| compound | case | theory | remark | result |
|---|---|---|---|---|
| bare (0001) surface of α-Al2O3 | ordered monolayer of the carboxylic acid C7H5F9O2 (R-COOH → RCOO* + H*, R = 1H,1H,2H,2H-perfluorohexyl, H* on a surface anion), 2.04 molecules per square nanometre, with 2 in the computational cell | rev-vdW-DF2 | this kind of calculation missed its lab check; such changes were mostly too negative; includes a rearrangement of the surface; a surface atom has sunk, which raises the work function, and another form may be as low | surface-dipole contribution to the work function change on coating (vacuum-level step, no band bending) -0.31 eV |
| unmodified NiAl (110) surface | ordered monolayer of the phosphonic acid C6H2F5O3P (R-PO(OH)2 → RPO3H* + ½ H2, R = pentafluorophenyl), 4.33 molecules per square nanometre, with 2 in the computational cell | BEEF-vdW on rev-vdW-DF2 geometries | this kind of calculation missed its lab check; such changes were mostly too negative | ΔΦ -0.33 eV |
| bare Ir(111) substrate | ordered monolayer of the phosphonic acid C6H2F5O3P (R-PO(OH)2 → RPO3H* + ½ H2, R = pentafluorophenyl), 3.14 molecules per square nanometre, with 2 in the computational cell | rev-vdW-DF2 | this kind of calculation missed its lab check; such changes were mostly too negative | ΔΦ -0.91 eV |
| bare Ni(111) substrate | ordered monolayer of the amine C6H7N (R-NH2 → RNH2*, R = phenyl), 4.81 molecules per square nanometre, with 2 in the computational cell | rev-vdW-DF2 | this kind of calculation missed its lab check; such changes were mostly too negative | ΔΦ -2.72 eV |
| bare Cu(100) substrate | ordered monolayer of the alcohol C12H26O (R-OH → RO* + ½ H2, R = dodecyl), 3.94 molecules per square nanometre, with 1 in the computational cell | optB88-vdW on rev-vdW-DF2 geometries | this kind of calculation missed its lab check; such changes were mostly too negative; noisy by about 0.05 eV | ΔΦ -0.63 eV |